First-principles data

m-HfO₂, C–W complex (CO–WHf), charge +1, spin 1/2, on the O site with 4 Hf at a mean 2.20 Å, about C1 symmetry, nucleus: O with 3 Hf at 2.15 to 2.27 Å, 1 W at 2.20 Å, 1 C at 2.44 Å and 1 O at 2.44 Å, 2.44 Å from the atom with the most spin / HSE06 (remark: this charge is never the stable one) / atomic p spin population ρp (PAW sphere) 0.076 electrons
the gas-phase ligand exchange WO2Cl2 + BBr3 → WO2BrCl + BBr2Cl / transition-state theory with Eckart tunneling on ωB97M-V//ωB97X-D3(BJ) (remark: not checked against measurements) / log₁₀ of the second-order rate constant (cm³ molecule⁻¹ s⁻¹) in the infinite-pressure limit at 100 °C -19.9 / log₁₀ of the second-order rate constant (cm³ molecule⁻¹ s⁻¹) in the infinite-pressure limit at 200 °C -19.0 / log₁₀ of the second-order rate constant (cm³ molecule⁻¹ s⁻¹) in the infinite-pressure limit at 300 °C -18.3 / log₁₀ of the second-order rate constant (cm³ molecule⁻¹ s⁻¹) in the infinite-pressure limit at 400 °C -17.9